GGA-PBE run on orthorhombic Re3MoO12 in Cmmm, orthorhombic finished: DOS within ~0.4 eV of EF = 0.196 states/eV per atom
WC run on hexagonal Ru7B3 in P63mc, hexagonal finished: DOS within ~0.4 eV of EF = 0.876 states/eV per atom
r2SCAN+rVV10 run on MnFe2Co4Ni5 in Pmmm, at 4 GPa finished: DOS within ~0.4 eV of EF = 0.672 states/eV per atom, spin polarisation of the electronic states near the Fermi level = -53.83 %, largest atomic spin magnetic moment = 3.324 μ_B
GGA-PBE run on hexagonal MoReS3Se in P-6m2, hexagonal finished: DOS within ~0.4 eV of EF = 0.385 states/eV per atom
GGA-PBE run on monoclinic Zr3TiNb2N6 in Pm, monoclinic, uniaxially strained by +2% along [100] finished: DOS within ~0.4 eV of EF = 0.388 states/eV per atom, E(ε) − E(0) = 4.535 meV per atom, stress along the uniaxial loading direction (positive for tension) = 6.569 GPa
rVV10 run on WMoTe4 in Pm finished: DOS within ~0.4 eV of EF = 0.332 states/eV per atom
vdW-DF-cx run on rhombohedral Ru2IrNiSi8 in R3m, rhombohedral, under 15 GPa pressure finished: DOS within ~0.4 eV of EF = 0.340 states/eV per atom
r²SCAN run on orthorhombic AuCuAl4 in Cccm, orthorhombic, uniaxially strained by +2.4% along [100] finished: DOS within ~0.4 eV of EF = 0.339 states/eV per atom